{"compound": "body-centered cubic K (110) surface", "system": "t_film = 11.1 Å", "method": "vdW-DF2", "density of states within about 0.2 eV of the Fermi level [states/eV per atom]": 0.693}
{"compound": "Si2CGe (11-20) surface", "space_group": "No. 156", "system": "t_film = 5.3 Å", "method": "PBE", "density of states within about 0.2 eV of the Fermi level [states/eV per atom]": 0.534}
{"compound": "FeSe", "space_group": "P4/nmm", "method": "LDA", "remark": "doubtful", "density of states within about 0.2 eV of the Fermi level [states/eV per atom]": 0.746, "mean Fermi velocity [10⁵ m/s]": 2.506}
{"compound": "RuIr", "space_group": "P-6m2", "method": "PBEsol", "density of states within about 0.2 eV of the Fermi level [states/eV per atom]": 0.914, "mean Fermi velocity [10⁵ m/s]": 5.299}
{"compound": "In2Ga2P3Bi", "space_group": "No. 8", "method": "LDA", "remark": "doubtful", "density of states within about 0.2 eV of the Fermi level [states/eV per atom]": 0.082}
{"compound": "VCrSe2 (10-10) surface", "space_group": "No. 164", "system": "t_film = 6.3 Å", "method": "vdW-DF-cx", "remark": "not the ground state", "density of states within about 0.2 eV of the Fermi level [states/eV per atom]": 0.804, "spin polarisation near the Fermi level [%]": 17.95, "largest spin moment on one atom [μB]": 3.303}
{"compound": "LiOsO3", "space_group": "R-3c", "method": "PBE", "density of states within about 0.2 eV of the Fermi level [states/eV per atom]": 0.532}
{"compound": "TaSnSe4", "space_group": "No. 10", "method": "LDA", "density of states within about 0.2 eV of the Fermi level [states/eV per atom]": 0.439}
{"compound": "Nb", "space_group": "Im-3m", "system": "(110) surface, 11.7 Å film", "method": "WC", "density of states within about 0.2 eV of the Fermi level [states/eV per atom]": 1.427}
{"compound": "L10 NiZn", "space_group": "No. 123", "method": "AM05", "density of states within about 0.2 eV of the Fermi level [states/eV per atom]": 0.313}
{"compound": "YS", "system": "(001) film, about 11 Å thick, with La for the outermost Y", "method": "PBEsol", "density of states within about 0.2 eV of the Fermi level [states/eV per atom]": 0.475}
{"compound": "FeB4 (010) surface", "space_group": "No. 58", "system": "t_film = 7.9 Å", "method": "LDA", "remark": "doubtful", "density of states within about 0.2 eV of the Fermi level [states/eV per atom]": 0.373}
{"compound": "NbWC2", "space_group": "No. 123", "method": "optB86b-vdW", "density of states within about 0.2 eV of the Fermi level [states/eV per atom]": 0.404, "mean Fermi velocity [10⁵ m/s]": 8.024}
{"compound": "BaAu2 (11-20) surface", "space_group": "No. 191", "system": "t_film = 9.6 Å", "method": "PBEsol", "remark": "doubtful", "density of states within about 0.2 eV of the Fermi level [states/eV per atom]": 0.288}
{"compound": "PtNiGeSi (100) surface", "space_group": "No. 31", "system": "t_film = 5.3 Å", "method": "PBE", "density of states within about 0.2 eV of the Fermi level [states/eV per atom]": 0.452}
{"compound": "Ni3Ga4", "space_group": "No. 12", "method": "r²SCAN+rVV10", "density of states within about 0.2 eV of the Fermi level [states/eV per atom]": 0.437}
{"compound": "θ-Al2Cu", "space_group": "I4/mcm", "system": "(101) surface, 7.5 Å film", "method": "PBE", "density of states within about 0.2 eV of the Fermi level [states/eV per atom]": 0.360}
{"compound": "Heusler LiAg2Sn", "method": "PBE", "density of states within about 0.2 eV of the Fermi level [states/eV per atom]": 0.228, "mean Fermi velocity [10⁵ m/s]": 12.17}
{"compound": "HfVN2", "space_group": "P-6m2", "system": "(11-20) surface, 5.9 Å film", "method": "r2SCAN", "density of states within about 0.2 eV of the Fermi level [states/eV per atom]": 0.609}
{"compound": "HfRu", "system": "(110) film, roughly 9 Å in thickness, outermost Hf sites occupied by Al", "method": "PBE+SOC", "density of states within about 0.2 eV of the Fermi level [states/eV per atom]": 0.534}
{"compound": "TiAl2 (100) surface", "space_group": "No. 65", "system": "t_film = 5.9 Å", "method": "PBEsol", "density of states within about 0.2 eV of the Fermi level [states/eV per atom]": 0.706}
{"compound": "NiHgAl4 (11-20) surface", "space_group": "No. 166", "system": "t_film = 6.2 Å", "method": "PBEsol", "density of states within about 0.2 eV of the Fermi level [states/eV per atom]": 0.466}
{"compound": "HfSnS2Se2", "space_group": "No. 8", "method": "PBE+D3(BJ)", "density of states within about 0.2 eV of the Fermi level [states/eV per atom]": 0.175}
{"compound": "Ir2P (111) surface", "space_group": "No. 225", "system": "t_film = 6.5 Å", "method": "PBE", "density of states within about 0.2 eV of the Fermi level [states/eV per atom]": 0.538}
{"compound": "HfSnSe4", "space_group": "No. 12", "system": "sheet, 2 ML", "method": "PBE", "density of states within about 0.2 eV of the Fermi level [states/eV per atom]": 0.214}
{"compound": "SrGaAl2Si (11-20) surface", "space_group": "No. 164", "system": "t_film = 8.4 Å", "method": "r2SCAN", "density of states within about 0.2 eV of the Fermi level [states/eV per atom]": 0.349}
{"compound": "gamma-MoC (11-20) surface", "space_group": "No. 187", "system": "t_film = 4.3 Å", "method": "PBEsol", "density of states within about 0.2 eV of the Fermi level [states/eV per atom]": 0.663}
{"compound": "B1 InAs (001) surface", "system": "t_film = 16.9 Å", "method": "PBEsol+SOC", "density of states within about 0.2 eV of the Fermi level [states/eV per atom]": 0.571}
{"compound": "ordered PtGe0.5Si0.5 (100) surface", "space_group": "No. 31", "system": "t_film = 7.3 Å", "method": "rSCAN", "density of states within about 0.2 eV of the Fermi level [states/eV per atom]": 0.405}
{"compound": "ZrB12 (001) surface", "space_group": "No. 225", "system": "t_film = 7.4 Å", "method": "LDA", "density of states within about 0.2 eV of the Fermi level [states/eV per atom]": 0.214}
{"compound": "V2CO2", "space_group": "No. 119", "method": "r²SCAN+rVV10", "density of states within about 0.2 eV of the Fermi level [states/eV per atom]": 0.487, "spin polarisation near the Fermi level [%]": 74.98, "largest spin moment on one atom [μB]": 0.996}
{"compound": "AgCu2Sn", "space_group": "Pmn21", "method": "PBEsol", "density of states within about 0.2 eV of the Fermi level [states/eV per atom]": 0.286}